{"compound": "Ag₂CuSn", "space_group": "P3m1", "method": "GGA-PBEsol", "formation energy [eV per atom]": 0.15}
{"compound": "Sc₅Al₂Sb₇", "space_group": "C2/m", "method": "SevenNet-l3i5 (machine-learned potential)", "formation energy [eV per atom]": -0.62}